Benchmark for Mn3InN (Pm-3m)

Net moment. Calculations give 0.66 μB/atom with revPBE, 1.915 μB/atom with hybrid DFT (HSE06), 0.699 μB/atom with DFT (PBE), 1.937 μB/atom with SCAN, 0.636 μB/atom with DFT (PBEsol) and 0.656 μB/atom with AM05. In the lab it is 0.618 μB (saturation moment per atom, perovskite, ferromagnetic, per Mn atom).

Lattice constant a. Calculations give 3.821 Å with DFT (PBEsol). In the lab it is 4.021 Å (cubic, 298 K).